Computed values

Task: estimate the PBE+U result for Eu3ReB7 (Cmcm, #63).
Answer: magnetic moment 1.87 μB per atom